DFT results

Compound & Space group & Case & Method & Median heat-carrier MFP [nm] & v_median of heat-carrying phonons [km/s] & Thermal-conductivity-weighted median phonon lifetime [ps] \\
\hline
SrGa2SnO6 & R-3 & at 300 K & r²SCAN & 42 & 3.6 & 11 \\